Pd-Au-Sn compound Pd2Au3Sn2 (space group #12), (010)-oriented surface, 5.2 Å thick layer by hybrid DFT (HSE06) -> D(E) averaged from about 0.2 eV below to about 0.2 eV above E_F 0.377 states/eV per atom
Pd-Sn compound Pd2Sn3 (space group #194), (0001)-oriented surface, 13.0 Å thick layer by DFT-PBEsol (remark: doubtful) -> D(E) averaged from about 0.2 eV below to about 0.2 eV above E_F 0.463 states/eV per atom
Sr-Zn-Sn compound Sr3Zn2Sn2 (space group #71), (010)-oriented surface, 12.0 Å thick layer by hybrid DFT (HSE06) (remark: doubtful) -> D(E) averaged from about 0.2 eV below to about 0.2 eV above E_F 0.529 states/eV per atom
Pt-Pd-Ni compound Pt2PdNi6 (space group #136), (100)-oriented surface, 3.8 Å thick layer by DFT-PBEsol -> D(E) averaged from about 0.2 eV below to about 0.2 eV above E_F 1.723 states/eV per atom, spin polarization near E_F -70.86 %, largest on-site spin moment 0.956 μB
Zr2Co2Cu (space group P4/mbm), (101) surface, 12.2 Å film by hybrid DFT (HSE06) -> D(E) averaged from about 0.2 eV below to about 0.2 eV above E_F 0.539 states/eV per atom
Ti3Ni2Si4 (titanium nickel silicide) (space group #12) by AM05 -> D(E) averaged from about 0.2 eV below to about 0.2 eV above E_F 0.493 states/eV per atom
Hf-Ag compound HfAg3 (space group #129) by optB88-vdW -> D(E) averaged from about 0.2 eV below to about 0.2 eV above E_F 0.362 states/eV per atom
TiMoSe4 (titanium molybdenum selenide) (space group #12), 2D sheet, 1 ML by HSE06+D3(BJ) -> D(E) averaged from about 0.2 eV below to about 0.2 eV above E_F 0.259 states/eV per atom